compound & symmetry & system & method & zero-frequency IPA refractive index n(0) & static birefringence Δn (IPA) \\
\hline
BaCdOTe & Cmc21 & gap: own, wavelength: 589, thickness: 500 & r2SCAN with independent particles and r2SCAN's gap, at long wavelengths & 2.35 & 0.170 \\